Computed values

NbTi4Mo (P3m1) was studied in PBEsol, where its average volume per atom equals 16 Å3/atom.
Mg2SCl2 (P-3m1) was studied in LDA, where its average volume per atom equals 19 Å3/atom.